rigid-ion Morse (force field) gives ScMg3AlO6 in R3m (remark: without LO-TO splitting) a highest zone-center phonon of 790 cm⁻¹. SevenNet-0 (machine-learned potential) predicts that FePd8 in I4/mmm has an elastic constant C44 of 75.46 GPa, a Poisson's ratio (Hill average) of 0.375, a longitudinal speed of sound in a polycrystal of 4.406 km/s, a transverse speed of sound in a polycrystal of 1.968 km/s and an elastic Debye temperature of 267.2 K. DFT-r2SCAN gives Ti3Pd5 in P4/mmm (P = 15 GPa) a change in volume of -6.913 %. RS-DDH gives LiBrF6 in R-3m a calculated band gap of 6.8 eV. SevenNet-0 (machine-learned potential) predicts that Ba2WCuO6 in I4/mmm (+1% biaxial strain in the (001) plane) has an energy relative to the unstrained cell of 1.601 meV/atom and a mean in-plane stress, positive in tension of 1.722 GPa. DFT-r2SCAN predicts that Sn2C5Si in Pmm2 has a calculated band gap of 0.0 eV. DFT-r2SCAN predicts that Ba3Mg6Pt3Ag2Au in Fmm2 (-1.5% biaxial strain in the (010) plane) (remark: doubtful: the average over energy may be far from the value at the Fermi level itself, and can even change the other way) has a density of states within about 0.4 eV of the Fermi level of 0.421 states/eV per atom. r²SCAN+SOC gives NbW3Se5Te3 in P3m1 (+3% uniaxial deformation along [0001], cell otherwise fixed) a density of states within about 0.4 eV of the Fermi level of 0.261 states/eV per atom. PET-OMAD-S+D3(BJ) (machine-learned potential) predicts that NaCd2InSe4 in I-42m has a volume of 28 Å³ per atom. DFT-HSE06 gives rock-salt tin arsenide a volume of 24 Å³ per atom. DFT-r2SCAN gives Sc3GaAlSb5 in Imm2 a formation energy of -0.4 eV per atom. DFT-PBEsol gives Nb6CoPt in Pm-3 a calculated band gap of 0.0 eV.